formula	symmetry	theory	ΔE$_f$ [eV/atom]	expt.
PaGeTe	I4/mmm	r2SCAN+rVV10	-0.85	-
magnesium cadmium boride (Mg$_2$CdB$_2$)	R-3m, no. 166	r2SCAN+rVV10	-0.12	-
CdIn$_6$As$_4$Se$_4$	F-43m, no. 216	r2SCAN+rVV10	-0.49	-
GeSe	P3m1	r2SCAN+D4	-0.18	GeSe (Pnma): formation enthalpy -50.3 kJ/mol (298.15 K)
CsLiGa2S2Cl4	C2/c	DFT-HSE06	-1.43	-
V$_2$Te$_3$I$_4$	P-3m1, no. 164	r2SCAN+D4	-0.54	-
intermetallic V$_2$Be$_3$Zn	P6$_3$/mmc, no. 194	DFT-PBEsol	-0.15	-
Sb$_2$Te$_3$ (antimony telluride)	Pnma, no. 62	r2SCAN+rVV10	-0.10	Sb2Te3 (rhombohedral, R-3m): formation enthalpy -56.5 kJ/mol (298 K)
barium iridium oxide (Ba$_3$Ir$_2$O$_9$)	R-3c, no. 167	DFT-r2SCAN	-1.91	-
Bi3Po2Te2	R-3m	r2SCAN+D4	-0.16	-
potassium nickel oxide (KNiO$_2$)	C2/m, no. 12	r2SCAN+U	-1.25	-
ordered PdSe$_{0.5}$S$_{1.5}$	P2$_1$, no. 4	DFT-r2SCAN	-0.33	-